DFT results

[DFT-HSE06] Ni2GeS4 (space group Fd-3m): average volume per atom = 16.5 Å³ per atom
[GFN1-xTB (tight binding)] ordered Ga0.8Al0.2As0.2P0.8 (space group Imm2, No. 44): average volume per atom = 22.5 Å³ per atom